amorphous InGaZnO4 of low density (4.75 g/cm³), In atom (bonded to 5 O; 3.87 Å from the defect) at interstitial H (charge +1; as a hydroxyl; nearest metals Zn at 2.4 Å, Ga at 2.5 Å, Zn at 2.7 Å, Zn at 3.3 Å and Zn at 3.3 Å) by r2SCAN meta-GGA (remark: not checked against measurements; a learned potential made the glass; includes a lasting rearrangement of the glass; without the cell's charged background, about 0.2 eV higher per unit of positive charge; with the core hole its sign may differ) → In 1s binding energy shift in the initial-state approximation, relative to the In mean in the pristine film 0.02 eV, In 1s binding energy shift without final-state effects, relative to the same atom in the absence of the defect 0.09 eV